Simulation summary

[DFT-r2SCAN] CoNi8In5 (space group Amm2): E_f = -0.09 eV atom⁻¹
[r2SCAN+rVV10] KTlS (space group P2₁/m, no. 11): average volume per atom = 30.7 A^3/atom
[r2SCAN+rVV10] TlLu₂AgSe₄ (space group R-3m, no. 166): net magnetic moment μ = 0.00 μB/atom
[DD-r2SCANH with spin-orbit coupling] tetragonal TlS (space group I4/mcm, no. 140): calculated energy band gap = 1.36 eV [experimental value: band gap = 0.9 eV]
[r2SCAN+U] NaCuV₂Cl₆ (space group R3, no. 146): E_f = -1.48 eV atom⁻¹
[DFT-r2SCAN] TiPd (space group Cmcm, no. 63): largest atomic magnetic moment = 0.31 μB, saturation magnetisation μ_0M_s = 0.00 T, magnitude of the spin polarisation of the Fermi-level density of states = 0.0 %, energy change from FM to the most stable non-FM ordering = -5 meV per magnetic atom
[r2SCAN+U] Co₂P₄O₁₃ (space group P2₁/m, no. 11): E_f = -1.98 eV atom⁻¹
[r2SCAN+rVV10] CuFeO(AsO₄) (space group C2/c, no. 15): density = 5.03 g cm⁻³, cohesive energy per atom = 4.60 eV atom⁻¹
[DFT-r2SCAN] LuFeCo₅P₄ (space group Amm2, no. 38): largest atomic magnetic moment = 0.90 μB, saturation magnetisation μ_0M_s = 0.27 T, magnitude of the spin polarisation of the Fermi-level density of states = 7 %, energy change from FM to the most stable non-FM ordering = 44 meV per magnetic atom
[r2SCAN+rVV10] PtBr₂ (space group Pnnm, no. 58): net magnetic moment μ = 0.00 μB/atom
[DFT-HSE06] NaMnF₃ (space group Imma, no. 74): calculated direct gap Eg^dir = 4.85 eV
[DFT-r2SCAN] LaZnSn (space group P63mc): average volume per atom = 26.4 A^3/atom